Computed values

formula  space group  method  result
Sc2NbRu5Si2  P4/mbm  DFT-r2SCAN  mean imaginary part of the interband dielectric function from 800 to 2500 nm 15
ZnAuZr4  P4/mmm  DFT-r2SCAN  mean atoms-in-molecules (AIM) basin volume for Zr 18.6 Å³; mean atoms-in-molecules (AIM) basin volume for Au 25.8 Å³; mean atoms-in-molecules (AIM) basin volume for Zn 21.3 Å³
Ca3Au4In2  C2/m  DFT-r2SCAN  n(Au 5d) per atom summed over filled states 9.7; mean energy of the filled gold 5d states measured from the Fermi level -4.66 eV; n(In 5s) per atom summed over filled states 1.5; mean energy of the filled indium 5s states measured from the Fermi level -5.48 eV; n(In 5p) per atom summed over filled states 2.7; mean energy of the filled indium 5p states measured from the Fermi level -2.51 eV
BiAgBa  P63/mmc  r2SCAN+rVV10  formation energy from the elements -0.79 eV atom⁻¹
Sn2Te2Se  R-3m  DFT-HSE06  calculated energy gap 0.00 eV
ZnCuRhSr  R3m  DFT-r2SCAN  volume per atom 21.0 Å^3/atom
GaSc3K4O8  R-3m  r2SCAN + SOC  valence-band spin-splitting energy 0.00 meV; valence-band spin-splitting coefficient α 0.00 eV Å; energy separation of the spin-split conduction bands 0.00 meV; coefficient α of the linear-in-k spin splitting in the conduction band 0.00 eV Å
TaVSi  P4/nmm  DFT-r2SCAN  Ta 5d partial density of states at the Fermi level per eV per Ta atom 0.64; V 3d partial density of states at the Fermi level per eV per V atom 0.71; Si 3p partial density of states at the Fermi level per eV per Si atom 0.069